Computed values

formula & space group & method & remark & mixing energy relative to Sc$_3$Al$_2$N$_5$ and Sc$_3$Ga$_2$N$_5$ in the Immm structure [meV per atom] \\
\hline
orthorhombic Sc$_3$AlGaN$_5$ & #44 & PW91 & doubtful: it includes the strain energy of another functional's geometry & 4.279 \\